{"formula": "Ga3Al4As7", "sg": "Imm2, no. 44", "case": "neutral arsenic-on-aluminum antisite defect (site 1 of 2), 28-atom supercell, referenced to the pure elements", "xc": "LDA", "remark": "doubtful: it includes the strain energy of another functional's geometry", "ΔE_f [eV]": 2.24}
{"formula": "BaLaTe2", "sg": "P63/mmc", "case": "neutral La interstitial, 32-atom cell, from the pure elements", "xc": "HSE06", "remark": "doubtful: it includes the strain energy of another functional's geometry", "ΔE_f [eV]": 3.17}
{"formula": "ZrRuAu2", "sg": "P4/mmm", "case": "neutral Au-on-Ru antisite, 32-atom cell, from the pure elements", "xc": "PET-MAD-S 1.6 (machine-learned potential)", "ΔE_f [eV]": 0.19}
{"formula": "beryllium hydride (BeH2)", "sg": "I-42d, no. 122", "case": "neutral vacancy on the beryllium sublattice, Be-rich limit, 48-atom supercell", "xc": "MACE-MPA-0 (machine-learned potential)", "ΔE_f [eV]": 2.56}
{"formula": "Sc4IrZn3", "sg": "P4/mmm, no. 123", "case": "neutral vacancy on the zinc sublattice (site 1 of 3), 32-atom supercell, referenced to the pure elements", "xc": "MACE-MPA-0 (machine-learned potential)", "ΔE_f [eV]": 1.29}
{"formula": "TlSbSe2", "sg": "P1", "case": "neutral Se vacancy (site 3 of 4), 32-atom cell, from the pure elements", "xc": "PBEsol", "ΔE_f [eV]": 1.46}
{"formula": "HfTiBi", "sg": "Pnma", "case": "neutral Bi-on-Hf antisite, 24-atom cell, from the pure elements", "xc": "r2SCAN+SOC", "remark": "doubtful: it includes the strain energy of another functional's geometry", "ΔE_f [eV]": 2.33}
{"formula": "CuHg2GaTe4", "sg": "I-4, no. 82", "case": "neutral tellurium-on-mercury antisite defect (site 1 of 2), 32-atom supercell, referenced to the pure elements", "xc": "r2SCAN", "remark": "doubtful", "ΔE_f [eV]": 1.68}
{"formula": "Sc2Ga2GeO8", "sg": "C2/m, no. 12", "case": "neutral scandium self-interstitial, 26-atom supercell, referenced to the pure elements", "xc": "r2SCAN+D3(BJ)-ATM", "ΔE_f [eV]": -1.24}
{"formula": "Zr4C2SbAs", "sg": "P-6m2, no. 187", "case": "neutral oxygen interstitial, 32-atom supercell, referenced to the pure elements", "xc": "vdW-DF-cx", "remark": "doubtful: it includes the strain energy of another functional's geometry", "ΔE_f [eV]": -2.31}
{"formula": "Hf2Cr3Mn", "sg": "R-3m", "case": "neutral Hf vacancy, 24-atom cell, from the pure elements", "xc": "PBEsol", "ΔE_f [eV]": 5.05}
{"formula": "TaWMo2S8", "sg": "Pm, no. 6", "case": "neutral vacancy on the sulfur sublattice (site 5 of 8), 24-atom supercell, referenced to the pure elements", "xc": "optB88-vdW", "remark": "doubtful: it includes the strain energy of another functional's geometry", "ΔE_f [eV]": 3.55}
{"formula": "Zr2S3", "sg": "P-31c, no. 163", "case": "neutral vacancy on the sulfur sublattice, Zr-rich limit, 40-atom supercell", "xc": "MACE-MPA-0 (machine-learned potential)", "ΔE_f [eV]": 1.01}
{"formula": "Ti6Sn2O", "sg": "Fm-3m, no. 225", "case": "neutral titanium self-interstitial, 36-atom supercell, referenced to the pure elements", "xc": "r2SCAN", "ΔE_f [eV]": 3.98}
{"formula": "Li3SrNb4O12", "sg": "Im-3, no. 204", "case": "neutral strontium-on-lithium antisite defect, 40-atom supercell, referenced to the pure elements", "xc": "r2SCAN-L", "remark": "doubtful: it includes the strain energy of another functional's geometry", "ΔE_f [eV]": -0.41}
{"formula": "ScSbSe2Te", "sg": "P1", "case": "neutral Sc vacancy (next to 6 Se), 30-atom cell, from the pure elements", "xc": "r2SCAN", "remark": "doubtful: it includes the strain energy of another functional's geometry", "ΔE_f [eV]": 5.65}
{"formula": "K3Ta2PbO9", "sg": "P-3m1, no. 164", "case": "neutral lead-on-tantalum antisite defect, 30-atom supercell, referenced to the pure elements", "xc": "HSE06", "remark": "doubtful: it includes the strain energy of another functional's geometry", "ΔE_f [eV]": 11.29}
{"formula": "MnFeB2", "sg": "Amm2, no. 38", "case": "neutral iron-on-manganese antisite defect, 24-atom supercell, referenced to the pure elements", "xc": "PET-OMat-S (machine-learned potential)", "ΔE_f [eV]": 0.28}
{"formula": "AgZn2GaO4", "sg": "I-42m", "case": "neutral Ag vacancy, 32-atom cell, from the pure elements", "xc": "r2SCAN", "ΔE_f [eV]": 1.16}
{"formula": "Sr2Rh4Sn3Sb", "sg": "P-4m2, no. 115", "case": "neutral vacancy on the tin sublattice (4-fold site), 30-atom supercell, referenced to the pure elements", "xc": "MACE-MPA-0 (machine-learned potential)", "ΔE_f [eV]": 1.43}
{"formula": "Sr3SbBr3", "sg": "Pm-3m", "case": "neutral Sb vacancy, 28-atom cell, from the pure elements", "xc": "vdW-DF-cx", "ΔE_f [eV]": 4.63}
{"formula": "In5GaSe4S2", "sg": "P3m1, no. 156", "case": "neutral vacancy on the indium sublattice (site 3 of 5), 36-atom supercell, referenced to the pure elements", "xc": "r2SCAN+rVV10", "ΔE_f [eV]": 2.85}
{"formula": "CaCo2SiGe", "sg": "I4mm, no. 107", "case": "neutral vacancy on the calcium sublattice, 25-atom supercell, referenced to the pure elements", "xc": "LDA", "remark": "doubtful: it includes the strain energy of another functional's geometry", "ΔE_f [eV]": 3.71}
{"formula": "MgLa14Bi", "sg": "P4/mmm, no. 123", "case": "neutral vacancy on the lanthanum sublattice (site 3 of 5), 32-atom supercell, referenced to the pure elements", "xc": "HSE06", "remark": "doubtful: it includes the strain energy of another functional's geometry", "ΔE_f [eV]": 1.22}
{"formula": "RbO8", "sg": "P4/mmm, no. 123", "case": "neutral vacancy on the rubidium sublattice, O-rich limit, 36-atom supercell", "xc": "r2SCAN+D3(BJ)", "remark": "doubtful", "ΔE_f [eV]": 1.02}
{"formula": "TiNbZnSn", "sg": "Pmmm, no. 47", "case": "neutral tin-on-titanium antisite defect, 32-atom supercell, referenced to the pure elements", "xc": "PBEsol", "ΔE_f [eV]": 1.53}
{"formula": "Y3CuSiSe7", "sg": "P63, no. 173", "case": "neutral selenium self-interstitial, 24-atom supercell, referenced to the pure elements", "xc": "HSE06", "remark": "doubtful: it includes the strain energy of another functional's geometry", "ΔE_f [eV]": 2.05}
{"formula": "Y6In2O", "sg": "Fm-3m", "case": "neutral Y vacancy, 36-atom cell, from the pure elements", "xc": "HSE06", "remark": "doubtful: it includes the strain energy of another functional's geometry", "ΔE_f [eV]": 1.04}
{"formula": "Y4TeSe2", "sg": "R-3m, no. 166", "case": "neutral selenium self-interstitial, 28-atom supercell, referenced to the pure elements", "xc": "BLYP", "remark": "doubtful: it includes the strain energy of another functional's geometry", "ΔE_f [eV]": -2.71}
{"formula": "TaCu2Al", "sg": "P4mm", "case": "neutral Ta-on-Al antisite, 32-atom cell, from the pure elements", "xc": "PBEsol", "ΔE_f [eV]": 1.00}
{"formula": "Pt4SSe4Te3", "sg": "Cm, no. 8", "case": "neutral vacancy on the platinum sublattice (next to 5 Se and 1 Te), 24-atom supercell, referenced to the pure elements", "xc": "rVV10", "remark": "doubtful: it relaxed to a cell whose proportions differ from the given one's by over 8%", "ΔE_f [eV]": 2.17}
{"formula": "Ge5Si7C4", "sg": "P1, no. 1", "case": "neutral vacancy on the germanium sublattice (site 4 of 5), 32-atom supercell, referenced to the pure elements", "xc": "LDA", "remark": "doubtful: it includes the strain energy of another functional's geometry", "ΔE_f [eV]": 0.63}